DFT results

We ran r²SCAN+rVV10 on the band of the antisymmetric Si-N stretch of NH bonded to two Si (one mode per cell) at the reacting site before the step N-H* + Hf(OMe)4 → N-Hf(OMe)3* + MeOH on β-Si3N4(0001) with 6.0 NH2 and 6.0 NH per nm² (1.5 nm² cell) (remark: less sure, as it couples to atoms that were held) and found that its share of the named motion in the band is 62 %.